Computed values

According to HSE06-D3(BJ)//r2SCAN+rVV10 with a ωB97M-V cluster correction, the etch step (*O)SiF3 + HF(g) + NH3(g) → *OH + NH3(g) + SiF4(g) (HF breaking the last Si-O back bond, with NH3 as the proton's relay; once the site has reacted with 2 HF) on amorphous SiO2 with 1.4 free OH per nm² (at the Si that starts bonded to F at 1.56, F at 1.57, F at 1.58 and O at 1.59 Å, whose 1.59 Å bond breaks, 1.45 nm² cell) (remark: r2SCAN+rVV10 missed its lab check on barriers; a barrierless path may exist; a higher saddle may lie on the way; one patch of a glass that a learned potential made; one site of one small amorphous model; the saddle covers only a later part of the step; the surface is metastable, as it has a lower form) has a ΔE‡ relative to the initial state of the path of 0.47 eV, a transition-state energy minus the sum of the isolated reactant energies of -1.00 eV and an effective barrier (largest energy rise from an earlier to a later state along the pathway, including desorption) of 1.56 eV.

According to r2SCAN+rVV10, the etch step Br2(g) → Br (on a further Ge) + Br (on the site's neighbour Ge and the site's own Ge), with the surface's Ge-Ge (the named bond) parted (the first reaction of Br2 near the Ge-Ge back bond of (*Ge)2(*GeBr)GeBr) on germanium (100) surface in the 2×1 reconstruction with one bromine atom at each end of every dimer (1.28 nm² surface cell) (remark: this method missed its lab check on barriers; a higher saddle may lie on the way; another bond may react more easily) has an Ea (from the adsorbed state) of 1.06 eV, a transition-state energy minus the sum of the isolated reactant energies of 0.80 eV, a reverse barrier height of 1.09 eV and an Ea,overall (largest value of later-state energy minus earlier-state energy) of 1.06 eV.